Crystal, Space group, System, Functional, Remark, Result
Ru, -, "(10-10) film, about 7 Å thick", revPBE, -, electronic density of states near the Fermi level (within about 0.2 eV) 1.469 states/eV per atom
tetragonal ZnCu4, I4/m, "(110) facet, 4.1 Å thick film", rSCAN, -, electronic density of states near the Fermi level (within about 0.2 eV) 0.307 states/eV per atom
MnP-type nickel monosilicide, Pnma, "(100) facet, 7.7 Å thick film", RPBE, -, electronic density of states near the Fermi level (within about 0.2 eV) 0.551 states/eV per atom
tetragonal SnZnCo2, P4/mmm, "(110) facet, 4.3 Å thick film", PBEsol, -, electronic density of states near the Fermi level (within about 0.2 eV) 1.298 states/eV per atom; spin polarization P close to the Fermi level -65.41 %; largest local magnetic moment (spin contribution) 1.413 μ_B
TaNbC2, P-6m2, "(11-20) surface, 7.6 Å film", RPBE, -, electronic density of states near the Fermi level (within about 0.2 eV) 0.369 states/eV per atom
L10 PdZn, P4/mmm, "(101) surface, 8.9 Å film", PBE, doubtful, electronic density of states near the Fermi level (within about 0.2 eV) 0.304 states/eV per atom
monoclinic W3NbS8, Cm, "isolated sheet, 2-layer stack", r2SCAN+rVV10, -, electronic density of states near the Fermi level (within about 0.2 eV) 0.304 states/eV per atom
NbVN2, P3m1, "(11-20) surface, 9.2 Å film", PBEsol, -, electronic density of states near the Fermi level (within about 0.2 eV) 0.729 states/eV per atom
B20 manganese monogermanide, -, "(001) facet, 9.5 Å thick film", PBE, -, electronic density of states near the Fermi level (within about 0.2 eV) 0.686 states/eV per atom; spin polarization P close to the Fermi level -15.77 %; largest local magnetic moment (spin contribution) 3.077 μ_B
orthorhombic PtRhO4, Cmmm, "(010) facet, 12.8 Å thick film", WC, -, electronic density of states near the Fermi level (within about 0.2 eV) 0.612 states/eV per atom
monoclinic Ni3Pt, C2/m, "(100) facet, 4.2 Å thick film", PBEsol, -, electronic density of states near the Fermi level (within about 0.2 eV) 1.949 states/eV per atom; spin polarization P close to the Fermi level -77.15 %; largest local magnetic moment (spin contribution) 0.774 μ_B
tetragonal FeMn, P4/mmm, "(110) facet, 3.4 Å thick film", PBEsol, doubtful, electronic density of states near the Fermi level (within about 0.2 eV) 2.095 states/eV per atom
dhcp aluminum, P63/mmc, "(0001) facet, 7.1 Å thick film", PBE, -, electronic density of states near the Fermi level (within about 0.2 eV) 0.386 states/eV per atom
rhombohedral AuPd, R-3m, "(11-20) facet, 5.6 Å thick film", LDA, doubtful, electronic density of states near the Fermi level (within about 0.2 eV) 1.037 states/eV per atom
cubic cadmium oxide, Fm-3m, -, LDA, doubtful, electronic density of states near the Fermi level (within about 0.2 eV) 0.045 states/eV per atom
tetragonal MoGeSi, I4mm, -, PBEsol, -, electronic density of states near the Fermi level (within about 0.2 eV) 0.126 states/eV per atom
monoclinic ordered Hf0.5Ti0.5N, C2/m, -, LDA, -, electronic density of states near the Fermi level (within about 0.2 eV) 0.381 states/eV per atom
MnAlGe, -, "(100) film, about 10 Å thick, with Na for the outermost Mn", PBE, -, electronic density of states near the Fermi level (within about 0.2 eV) 0.497 states/eV per atom; spin polarization P close to the Fermi level -7.33 %; largest local magnetic moment (spin contribution) 2.356 μ_B
orthorhombic CoFe2, Fmmm, "(010) facet, 10.1 Å thick film", PW91, -, electronic density of states near the Fermi level (within about 0.2 eV) 0.784 states/eV per atom; spin polarization P close to the Fermi level -54.72 %; largest local magnetic moment (spin contribution) 2.773 μ_B
monoclinic Ti5WC6, C2/m, "(100) facet, 19.2 Å thick film", PBE, -, electronic density of states near the Fermi level (within about 0.2 eV) 0.253 states/eV per atom
LiNiP, P4/nmm, -, PBE, -, electronic density of states near the Fermi level (within about 0.2 eV) 0.703 states/eV per atom
TiMo2RuN2, Imm2, "(100) surface, 4.2 Å film", PBE, -, electronic density of states near the Fermi level (within about 0.2 eV) 0.873 states/eV per atom
tetragonal Ti2ZrN3, I4/mmm, -, r2SCAN, -, electronic density of states near the Fermi level (within about 0.2 eV) 0.373 states/eV per atom
monoclinic TaHfS2Se2, Pm, -, optB88-vdW, -, electronic density of states near the Fermi level (within about 0.2 eV) 0.370 states/eV per atom